When InAgPtSc (F-43m, no. 216) is calculated with BEEF-vdW, the energy of formation is -0.6 eV per atom.